First-principles data

Crystal  Case  Functional  Remark  Result
hexagonal GaN (P63mc) with Ge substituting for 6.25% of the Ga atoms (2.7×10²¹ cm⁻³)  periodic array of neutral dopants, at the undoped r2SCAN lattice, no spin-orbit coupling  LAK on r2SCAN geometries  the same calculation in HSE06 missed its lab check  rigid-band blue shift of the absorption edge of the undoped host at the same electron density 2.174 eV; rigid-band electron optical effective mass of the undoped host at equal carrier density 0.626 mₑ; unscreened free-carrier plasma energy from rigid filling of the undoped host's conduction bands to the same electron concentration 2.46 eV
H-doped InGaZnO4 (R3m, 6.25% of O sites substituted, 3.1×10²¹ cm⁻³)  crystal with Ga and Zn in separate layers, periodic array of neutral dopants, site beside 1 Ga and 3 Zn, at the undoped r2SCAN lattice, no spin-orbit coupling  LAK on r2SCAN geometries  the same calculation in HSE06 missed its lab check  rigid-band blue shift of the absorption edge of the undoped host at the same electron density 1.960 eV; rigid-band electron optical effective mass of the undoped host at equal carrier density 0.646 mₑ; unscreened free-carrier plasma energy from rigid filling of the undoped host's conduction bands to the same electron concentration 2.56 eV
GaAs (F-43m) with Mg on 1.56% of the Ga sites (3.4×10²⁰ cm⁻³)  periodic array of neutral dopants, at the undoped r2SCAN lattice, no spin-orbit coupling  r²SCAN  the same calculation in HSE06 missed its lab check  blue shift of the absorption edge 0.282 eV; optical effective mass of the valence-band holes 0.411 mₑ; Drude plasma frequency 1.07 eV
GaAs (F-43m) with Be on 1.56% of the Ga sites (3.4×10²⁰ cm⁻³)  periodic array of neutral dopants, at the undoped r2SCAN lattice, no spin-orbit coupling  r²SCAN  the same calculation in HSE06 missed its lab check  shift of the absorption onset to higher energy on adding as many holes to the rigid bands of the undoped host 0.284 eV; hole optical mass from rigid-band filling of the pure host to the same carrier concentration 0.396 mₑ; unscreened plasma energy of the undoped host in the rigid-band approximation at the same hole concentration 1.09 eV
P6_3mc GaN with a substitutional Zn_Ga concentration of 6.1×10²⁰ cm⁻³ (1.39% of Ga sites)  periodic array of neutral dopants, at the undoped r2SCAN lattice, no spin-orbit coupling  TASK on r2SCAN geometries  the same calculation in HSE06 missed its lab check  shift of the absorption onset to higher energy on adding as many holes to the rigid bands of the undoped host 0.176 eV; hole optical mass from rigid-band filling of the pure host to the same carrier concentration 1.43 mₑ; unscreened plasma energy of the undoped host in the rigid-band approximation at the same hole concentration 0.767 eV
F-43m InAs host with carbon incorporated at 3.7% of the arsenic lattice positions (6.6×10²⁰ cm⁻³)  periodic array of neutral dopants, at the undoped r2SCAN+rVV10 lattice, no spin-orbit coupling  LAK on r2SCAN geometries  the same calculation in HSE06 missed its lab check  shift of the absorption onset to higher energy on adding as many holes to the rigid bands of the undoped host 0.382 eV; hole optical mass from rigid-band filling of the pure host to the same carrier concentration 0.494 mₑ; unscreened plasma energy of the undoped host in the rigid-band approximation at the same hole concentration 1.35 eV
Mg-doped InAs (F-43m, 6.25% of In sites substituted, 1.1×10²¹ cm⁻³)  periodic array of neutral dopants, at the undoped r2SCAN+rVV10 lattice, no spin-orbit coupling  LAK on r2SCAN geometries  the same calculation in HSE06 missed its lab check  shift of the absorption onset to higher energy on adding as many holes to the rigid bands of the undoped host 0.534 eV; hole optical mass from rigid-band filling of the pure host to the same carrier concentration 0.516 mₑ; unscreened plasma energy of the undoped host in the rigid-band approximation at the same hole concentration 1.72 eV
F-43m GaAs host with tin incorporated at 1.56% of the gallium lattice positions (3.4×10²⁰ cm⁻³)  periodic array of neutral dopants, at the undoped r2SCAN lattice, no spin-orbit coupling  LAK on r2SCAN geometries  the same calculation in HSE06 missed its lab check  rigid-band blue shift of the absorption edge of the undoped host at the same electron density 0.524 eV; rigid-band electron optical effective mass of the undoped host at equal carrier density 0.191 mₑ; unscreened free-carrier plasma energy from rigid filling of the undoped host's conduction bands to the same electron concentration 1.58 eV
GaAs (F-43m) with Zn on 6.25% of the Ga sites (1.4×10²¹ cm⁻³)  periodic array of neutral dopants, at the undoped r2SCAN lattice, no spin-orbit coupling  LAK on r2SCAN geometries  the same calculation in HSE06 missed its lab check  blue shift of the absorption edge 0.586 eV; optical effective mass of the valence-band holes 0.457 mₑ; Drude plasma frequency 2.04 eV
F-43m GaAs host with germanium incorporated at 3.12% of the arsenic lattice positions (6.9×10²⁰ cm⁻³)  periodic array of neutral dopants, at the undoped r2SCAN lattice, no spin-orbit coupling  TASK on r2SCAN geometries  the same calculation in HSE06 missed its lab check  shift of the absorption onset to higher energy on adding as many holes to the rigid bands of the undoped host 0.421 eV; hole optical mass from rigid-band filling of the pure host to the same carrier concentration 0.400 mₑ; unscreened plasma energy of the undoped host in the rigid-band approximation at the same hole concentration 1.54 eV
F-43m GaAs host with zinc incorporated at 1.56% of the gallium lattice positions (3.4×10²⁰ cm⁻³)  periodic array of neutral dopants, at the undoped r2SCAN lattice, no spin-orbit coupling  r²SCAN  the same calculation in HSE06 missed its lab check  shift of the absorption onset to higher energy on adding as many holes to the rigid bands of the undoped host 0.284 eV; hole optical mass from rigid-band filling of the pure host to the same carrier concentration 0.396 mₑ; unscreened plasma energy of the undoped host in the rigid-band approximation at the same hole concentration 1.09 eV
Si-doped GaAs (F-43m, 6.25% of Ga sites substituted, 1.4×10²¹ cm⁻³)  periodic array of neutral dopants, at the undoped r2SCAN lattice, no spin-orbit coupling  LAK on r2SCAN geometries  the same calculation in HSE06 missed its lab check  rigid-band blue shift of the absorption edge of the undoped host at the same electron density 0.758 eV; rigid-band electron optical effective mass of the undoped host at equal carrier density 0.249 mₑ; unscreened free-carrier plasma energy from rigid filling of the undoped host's conduction bands to the same electron concentration 2.76 eV
Ge (Fd-3m) with Te on 3.12% of the Ge sites (1.4×10²¹ cm⁻³)  periodic array of neutral dopants, at the undoped r2SCAN lattice, no spin-orbit coupling, conduction band edge taken at L  r²SCAN  the same calculation in HSE06 missed its lab check  rigid-band blue shift of the absorption edge of the undoped host at the same electron density 0.803 eV; rigid-band electron optical effective mass of the undoped host at equal carrier density 0.248 mₑ; unscreened free-carrier plasma energy from rigid filling of the undoped host's conduction bands to the same electron concentration 3.90 eV
c-Ge (Fd-3m) at a substitutional Te doping level of 8.1×10²⁰ cm⁻³ (atomic fraction 1.85%)  periodic array of neutral dopants, at the undoped r2SCAN lattice, no spin-orbit coupling, conduction band edge taken at L  HSE06 on r2SCAN geometries  this method missed its lab check; the sampled k-points may miss some valleys  optical gap widening in a charged cell of the undoped host with as many extra electrons and a uniform positive background 0.563 eV; Drude effective mass of the pure host with as many conduction electrons on a homogeneous positive background 0.210 mₑ; unscreened plasma energy ħω_p of the undoped host at the same electron density in jellium 3.27 eV
F-43m InAs host with magnesium incorporated at 3.12% of the indium lattice positions (5.6×10²⁰ cm⁻³)  periodic array of neutral dopants, at the undoped r2SCAN+rVV10 lattice, no spin-orbit coupling  TASK on r2SCAN geometries  the same calculation in HSE06 missed its lab check  blue shift of the absorption edge 0.444 eV; optical effective mass of the valence-band holes 0.476 mₑ; Drude plasma frequency 1.27 eV
GaN (P63mc) with Si on 1.39% of the Ga sites (6.1×10²⁰ cm⁻³)  periodic array of neutral dopants, at the undoped r2SCAN lattice, no spin-orbit coupling  TASK on r2SCAN geometries  the same calculation in HSE06 missed its lab check  rigid-band blue shift of the absorption edge of the undoped host at the same electron density 1.070 eV; rigid-band electron optical effective mass of the undoped host at equal carrier density 0.363 mₑ; unscreened free-carrier plasma energy from rigid filling of the undoped host's conduction bands to the same electron concentration 1.52 eV
c-Ge (Fd-3m) at a substitutional As doping level of 3.4×10²⁰ cm⁻³ (atomic fraction 0.781%)  periodic array of neutral dopants, at the undoped r2SCAN lattice, no spin-orbit coupling, conduction band edge taken at L  TASK on r2SCAN geometries  the same calculation in HSE06 missed its lab check  rigid-band blue shift of the absorption edge of the undoped host at the same electron density 0.375 eV; rigid-band electron optical effective mass of the undoped host at equal carrier density 0.150 mₑ; unscreened free-carrier plasma energy from rigid filling of the undoped host's conduction bands to the same electron concentration 1.77 eV
F-43m GaAs host with silicon incorporated at 3.12% of the arsenic lattice positions (6.9×10²⁰ cm⁻³)  periodic array of neutral dopants, at the undoped r2SCAN lattice, no spin-orbit coupling  r²SCAN  the same calculation in HSE06 missed its lab check  blue shift of the absorption edge 0.399 eV; optical effective mass of the valence-band holes 0.407 mₑ; Drude plasma frequency 1.52 eV
c-Ge (Fd-3m) at a substitutional P doping level of 2.0×10²⁰ cm⁻³ (atomic fraction 0.463%)  periodic array of neutral dopants, at the undoped r2SCAN lattice, no spin-orbit coupling, conduction band edge taken at L  LAK on r2SCAN geometries  the same calculation in HSE06 missed its lab check  rigid-band blue shift of the absorption edge of the undoped host at the same electron density 0.170 eV; rigid-band electron optical effective mass of the undoped host at equal carrier density 0.152 mₑ; unscreened free-carrier plasma energy from rigid filling of the undoped host's conduction bands to the same electron concentration 1.36 eV
F-43m GaAs host with carbon incorporated at 3.12% of the arsenic lattice positions (6.9×10²⁰ cm⁻³)  periodic array of neutral dopants, at the undoped r2SCAN lattice, no spin-orbit coupling  r²SCAN  the same calculation in HSE06 missed its lab check  shift of the absorption onset to higher energy on adding as many holes to the rigid bands of the undoped host 0.417 eV; hole optical mass from rigid-band filling of the pure host to the same carrier concentration 0.409 mₑ; unscreened plasma energy of the undoped host in the rigid-band approximation at the same hole concentration 1.52 eV
Cd-doped InAs (F-43m, 6.25% of In sites substituted, 1.1×10²¹ cm⁻³)  periodic array of neutral dopants, at the undoped r2SCAN+rVV10 lattice, no spin-orbit coupling  TASK on r2SCAN geometries  the same calculation in HSE06 missed its lab check  shift of the absorption onset to higher energy on adding as many holes to the rigid bands of the undoped host 0.574 eV; hole optical mass from rigid-band filling of the pure host to the same carrier concentration 0.484 mₑ; unscreened plasma energy of the undoped host in the rigid-band approximation at the same hole concentration 1.78 eV
F-43m GaAs host with cadmium incorporated at 3.12% of the gallium lattice positions (6.9×10²⁰ cm⁻³)  periodic array of neutral dopants, at the undoped r2SCAN lattice, no spin-orbit coupling  LAK on r2SCAN geometries  the same calculation in HSE06 missed its lab check  shift of the absorption onset to higher energy on adding as many holes to the rigid bands of the undoped host 0.415 eV; hole optical mass from rigid-band filling of the pure host to the same carrier concentration 0.426 mₑ; unscreened plasma energy of the undoped host in the rigid-band approximation at the same hole concentration 1.49 eV
germanium (space group Fd-3m) with a substitutional indium concentration of 1.4×10²¹ atoms/cm³ (3.12 at.%)  periodic array of neutral dopants, at the undoped r2SCAN lattice, no spin-orbit coupling, conduction band edge taken at L  LAK on r2SCAN geometries  the same calculation in HSE06 missed its lab check  shift of the absorption onset to higher energy on adding as many holes to the rigid bands of the undoped host 0.877 eV; hole optical mass from rigid-band filling of the pure host to the same carrier concentration 0.327 mₑ; unscreened plasma energy of the undoped host in the rigid-band approximation at the same hole concentration 2.40 eV
F-43m InAs host with magnesium incorporated at 3.7% of the indium lattice positions (6.6×10²⁰ cm⁻³)  periodic array of neutral dopants, at the undoped r2SCAN+rVV10 lattice, no spin-orbit coupling  TASK on r2SCAN geometries  the same calculation in HSE06 missed its lab check  shift of the absorption onset to higher energy on adding as many holes to the rigid bands of the undoped host 0.403 eV; hole optical mass from rigid-band filling of the pure host to the same carrier concentration 0.464 mₑ; unscreened plasma energy of the undoped host in the rigid-band approximation at the same hole concentration 1.40 eV
SnO2 (P42/mnm) with Sb on 6.25% of the Sn sites (1.7×10²¹ cm⁻³)  periodic array of neutral dopants, at the undoped r2SCAN lattice, no spin-orbit coupling  HSE06 on r2SCAN geometries  this method missed its lab check  rigid-band blue shift of the absorption edge of the undoped host at the same electron density 1.856 eV; rigid-band electron optical effective mass of the undoped host at equal carrier density 0.430 mₑ; unscreened free-carrier plasma energy from rigid filling of the undoped host's conduction bands to the same electron concentration 2.35 eV
c-Ge (Fd-3m) at a substitutional Sb doping level of 2.0×10²⁰ cm⁻³ (atomic fraction 0.463%)  periodic array of neutral dopants, at the undoped r2SCAN lattice, no spin-orbit coupling, conduction band edge taken at L  TASK on r2SCAN geometries  the same calculation in HSE06 missed its lab check  rigid-band blue shift of the absorption edge of the undoped host at the same electron density 0.299 eV; rigid-band electron optical effective mass of the undoped host at equal carrier density 0.140 mₑ; unscreened free-carrier plasma energy from rigid filling of the undoped host's conduction bands to the same electron concentration 1.41 eV
Hf-doped β-Ga2O3 (C2/m, 1.67% of Ga sites substituted, 6.3×10²⁰ cm⁻³)  periodic array of neutral dopants, site beside 6 O, at the undoped r2SCAN lattice, no spin-orbit coupling  LAK on r2SCAN geometries  the same calculation in HSE06 missed its lab check  rigid-band blue shift of the absorption edge of the undoped host at the same electron density 0.828 eV; rigid-band electron optical effective mass of the undoped host at equal carrier density 0.393 mₑ; unscreened free-carrier plasma energy from rigid filling of the undoped host's conduction bands to the same electron concentration 1.49 eV
F-43m GaAs host with silicon incorporated at 3.12% of the gallium lattice positions (6.9×10²⁰ cm⁻³)  periodic array of neutral dopants, at the undoped r2SCAN lattice, no spin-orbit coupling  LAK on r2SCAN geometries  the same calculation in HSE06 missed its lab check; the sampled k-points may miss some valleys  optical gap widening in a charged cell of the undoped host with as many extra electrons and a uniform positive background 0.636 eV; Drude effective mass of the pure host with as many conduction electrons on a homogeneous positive background 0.211 mₑ; unscreened plasma energy ħω_p of the undoped host at the same electron density in jellium 2.12 eV
F-43m GaAs host with germanium incorporated at 3.12% of the gallium lattice positions (6.9×10²⁰ cm⁻³)  periodic array of neutral dopants, at the undoped r2SCAN lattice, no spin-orbit coupling  LAK on r2SCAN geometries  the same calculation in HSE06 missed its lab check  rigid-band blue shift of the absorption edge of the undoped host at the same electron density 0.644 eV; rigid-band electron optical effective mass of the undoped host at equal carrier density 0.212 mₑ; unscreened free-carrier plasma energy from rigid filling of the undoped host's conduction bands to the same electron concentration 2.11 eV
F-43m GaAs host with tellurium incorporated at 1.56% of the arsenic lattice positions (3.4×10²⁰ cm⁻³)  periodic array of neutral dopants, at the undoped r2SCAN lattice, no spin-orbit coupling  r²SCAN  the same calculation in HSE06 missed its lab check; the sampled k-points may miss some valleys  optical gap widening in a charged cell of the undoped host with as many extra electrons and a uniform positive background 0.663 eV; Drude effective mass of the pure host with as many conduction electrons on a homogeneous positive background 0.176 mₑ; unscreened plasma energy ħω_p of the undoped host at the same electron density in jellium 1.64 eV
F-43m InP host with carbon incorporated at 3.12% of the phosphorus lattice positions (6.1×10²⁰ cm⁻³)  periodic array of neutral dopants, at the undoped r2SCAN+rVV10 lattice, no spin-orbit coupling  LAK on r2SCAN geometries  the same calculation in HSE06 missed its lab check  blue shift of the absorption edge 0.177 eV; optical effective mass of the valence-band holes 0.566 mₑ; Drude plasma frequency 1.22 eV
F-43m GaAs host with germanium incorporated at 3.7% of the arsenic lattice positions (8.1×10²⁰ cm⁻³)  periodic array of neutral dopants, at the undoped r2SCAN lattice, no spin-orbit coupling  TASK on r2SCAN geometries  the same calculation in HSE06 missed its lab check  shift of the absorption onset to higher energy on adding as many holes to the rigid bands of the undoped host 0.465 eV; hole optical mass from rigid-band filling of the pure host to the same carrier concentration 0.404 mₑ; unscreened plasma energy of the undoped host in the rigid-band approximation at the same hole concentration 1.67 eV